r2SCAN predicts that Al-site Zn at the [1-10] symmetric tilt Σ3 (112) grain boundary in CsCl-type NiAl (substituting for Al 3.6 Å from the boundary plane, one solute atom per 0.80 nm²) (remark: not checked against measurements) has a segregation energy from substitutional solution in the NiAl bulk (negative when the solute is bound) of 0.01 eV.